GGA-PBE predicts that the point defect Fe$_{\mathrm{Ga}}$ (site 2 of 2) in Al$_2$Ga$_3$P$_2$As$_3$ (space group Imm2) (16.7% Fe doping) (remark: doubtful: the moment doesn't fit the electron count, so bands are partly filled on this k-mesh) has a total magnetic moment per cell of 3.962 μ_B and a largest local magnetic moment (spin contribution) of 3.026 μ_B. GGA-PBE predicts that NiS (space group P-3m1) has a unit-cell edge length a of 3.451 angstrom and a unit cell dimension c of 5.190 angstrom. r2SCAN+D3(BJ) gives a 2D slab of GeS$_2$ (space group P4$_2$/nmc) (2L) an electron affinity χ of 4.21 eV. DFT-LDA predicts that the point defect Ga$_{\mathrm{Sn}}$ in SnHfS$_2$Se$_2$ (space group P3m1) (on 1 of 4 sublattice sites) (remark: doubtful: the moment doesn't fit the electron count, so bands are partly filled on this k-mesh) has a total magnetic moment per cell of 0.778 μ_B and a largest local magnetic moment (spin contribution) of 0.104 μ_B. optB86b-vdW gives a 2D slab of B$_2$CTe (space group R3m) (4L) a density of states within about 0.2 eV of the Fermi energy of 0.243 states/eV per atom. GGA-PBEsol gives HfZrC2 (space group P4/mmm) a unit-cell edge length a of 3.280 angstrom and a unit cell dimension c of 4.638 angstrom. GGA-PBEsol gives a (100) slab of FeMnGe$_4$ (space group I422) (5.8 Å thick layer) a net spin moment of 0.57 Bohr magnetons per atom. Experimentally, CdO (rock-salt, Fm-3m) has a density of 8.15 g/cm³. r²SCAN predicts that CdO (space group P4$_2$/mnm) has a unit-cell edge length a of 6.088 angstrom, a unit cell dimension c of 3.664 angstrom, a D$_{calc}$ of 6.281 g/cm^3, an average nearest-neighbour interatomic distance of 2.163 angstrom and a smallest interatomic separation of 2.163 angstrom.